Task: estimate the r2SCAN ΔSCF on r2SCAN+rVV10 geometries result for a surface Zn atom (bonded to 3 O, and to O of the adsorbate; level with the adsorbate-free surface's top heavy atom) beside intact adsorbed MoO2Cl2 on wurtzite (B4) ZnO with a bare (10-10) surface (at a coverage of 0.75/nm²) (remark: its lab check passed, but had no case like this; partly dissociated, with a bond stretched by over 18%; its calibration, in a metal, may not carry over; at best metastable, as a reacted form is lower).
Answer: Zn 2p3/2 BE (vs. E_vac of the adsorbate-free surface, one-point calibration to experiment) 1026.31 eV